First-principles data

## LuNiSiN [P4/nmm]
rSCAN results
density of states within about 0.2 eV of the Fermi energy: 0.328 states/eV per atom

## ordered Cd0.5Zn0.5Se0.75Te0.25 [Pm]
DFT-HSE06 results
calculated Eg^dir: 1.700 eV